Computed values

amorphous In-Ga-Zn-O (In:Ga:Zn = 1:4:1), O atom (bonded to 2 Ga and 1 Zn; 3.82 Å from the defect) at an O vacancy holding one H (charge +1; as H on metal; the missing O was bonded to 1 In, 1 Ga and 1 Zn; nearest metals Ga at 2.1 Å, Zn at 2.1 Å, In at 2.7 Å, Ga at 2.7 Å and Zn at 3.1 Å); r²SCAN (remark: not checked against measurements; a learned potential made the glass; without the cell's charged background, about 0.2 eV higher per unit of positive charge; with the core hole its sign may differ); initial-state O 1s core-level binding energy shift relative to the O average in the defect-free film 0.41 eV; O 1s BE shift (initial state only, same atom, defective minus pristine) -0.01 eV
a-In-Zn-O (cation ratio In:Zn = 2:1), O atom (bonded to 3 In; 2.58 Å from the defect) at an O vacancy holding two H (charge 0; as two H on metals; the missing O was bonded to 4 In; nearest metals In at 1.9 Å, In at 2.1 Å, In at 2.4 Å, In at 2.6 Å and In at 3.4 Å); r²SCAN (remark: not checked against measurements; a learned potential made the glass; with the core hole its sign may differ); initial-state O 1s core-level binding energy shift relative to the O average in the defect-free film -0.47 eV; O 1s BE shift (initial state only, same atom, defective minus pristine) 0.16 eV
amorphous In-Ga-Zn-O (In:Ga:Zn = 3:1:1), O atom (of a hydroxyl; neighbours Ga at 1.92 Å (which has 6 O), Zn at 2.03 Å (5 O), In at 2.59 Å (6 O); H at 0.984 Å; 0.98 Å from the defect) at interstitial H (charge +1; as a hydroxyl; nearest metals Ga at 2.4 Å, Zn at 2.4 Å, Zn at 2.7 Å, In at 3.0 Å and In at 3.2 Å); r²SCAN (remark: not checked against measurements; a learned potential made the glass; without the cell's charged background, about 0.2 eV higher per unit of positive charge; with the core hole its sign may differ); initial-state O 1s core-level binding energy shift relative to the O average in the defect-free film 0.66 eV; O 1s BE shift (initial state only, same atom, defective minus pristine) 1.21 eV
a-In-Ga-O (cation ratio In:Ga = 2:1), O atom (bonded to 2 In and 2 Ga; 3.18 Å from the defect) at an O vacancy (charge +2; the missing O was bonded to 4 In; nearest metals In at 1.8 Å, In at 2.3 Å, In at 2.5 Å, In at 2.8 Å and Ga at 3.5 Å); r²SCAN (remark: not checked against measurements; a learned potential made the glass; includes a lasting rearrangement of the glass; without the cell's charged background, about 0.2 eV higher per unit of positive charge; with the core hole its sign may differ); initial-state O 1s core-level binding energy shift relative to the O average in the defect-free film 0.52 eV; O 1s BE shift (initial state only, same atom, defective minus pristine) 0.46 eV
amorphous In-Ga-Zn-O (In:Ga:Zn = 2:3:1), O atom (bonded to 1 In and 2 Ga; 3.10 Å from the defect) at an O vacancy with one H 2.1 Å away (charge -1; as H on metal; the missing O was bonded to 1 In and 2 Ga; the metals nearest to the vacant site are Ga at 1.6 Å, Ga at 1.6 Å, In at 2.3 Å, Ga at 3.5 Å and Ga at 3.8 Å); r²SCAN (remark: not checked against measurements; a learned potential made the glass; metals trap two of the electrons, and in HSE06 such forms are almost never as stable as charge +1; without the cell's charged background, about 0.2 eV higher per unit of positive charge; with the core hole its sign may differ); initial-state O 1s core-level binding energy shift relative to the O average in the defect-free film 0.08 eV; O 1s BE shift (initial state only, same atom, defective minus pristine) -0.17 eV
amorphous In-Ga-Zn-O (In:Ga:Zn = 2:1:3), O atom (bonded to 3 In and 2 Zn; to 3 In and 1 Zn without the defect; 2.75 Å from the defect) at an O vacancy (charge 0; the missing O was bonded to 2 In and 2 Zn; nearest metals Zn at 1.4 Å, In at 1.8 Å, Zn at 1.9 Å, In at 2.5 Å and In at 3.5 Å); r²SCAN (remark: not checked against measurements; a learned potential made the glass; with the core hole its sign may differ); initial-state O 1s core-level binding energy shift relative to the O average in the defect-free film -0.07 eV; O 1s BE shift (initial state only, same atom, defective minus pristine) 0.09 eV
a-Ga-Zn-O (cation ratio Ga:Zn = 5:1), O atom (bonded to 2 Ga and 2 Zn; 3.83 Å from the defect) at an O vacancy holding one H (charge +1; as H on metal; the missing O was bonded to 3 Ga; nearest metals Ga at 1.6 Å, Ga at 1.9 Å, Ga at 3.0 Å, Ga at 3.2 Å and Ga at 3.6 Å); r²SCAN (remark: not checked against measurements; a learned potential made the glass; includes a lasting rearrangement of the glass; without the cell's charged background, about 0.2 eV higher per unit of positive charge; with the core hole its sign may differ); initial-state O 1s core-level binding energy shift relative to the O average in the defect-free film -0.52 eV; O 1s BE shift (initial state only, same atom, defective minus pristine) -0.06 eV
amorphous In-Ga-Zn oxide (In:Ga:Zn = 4:1:1), O atom (bonded to 3 In and 1 Zn; 3.00 Å from the defect) at an O vacancy (charge 0; the missing O was bonded to 3 In; nearest metals In at 1.7 Å, In at 2.1 Å, In at 2.5 Å, In at 3.1 Å and In at 3.1 Å); r²SCAN (remark: not checked against measurements; a learned potential made the glass; it may ionize in a larger cell; with the core hole its sign may differ); initial-state O 1s core-level binding energy shift relative to the O average in the defect-free film 0.08 eV; O 1s BE shift (initial state only, same atom, defective minus pristine) -0.14 eV